First-principles data

compound  space group  case  functional  remark  zero-field splitting D (spin-spin part only) [MHz]  size of the zero-field splitting E (spin-spin part only) [MHz]
4H-SiC  P63mc  vanadium (V, which isn't a vacancy) on Si's site next to a vacancy of Si, 4H polytype, charge -1, spin 1, on the hexagonal site of Si and the quasi-cubic site of Si, about Cs symmetry  r2SCAN on HSE06 geometries  such values missed their lab check; not corrected for spin contamination  2110  183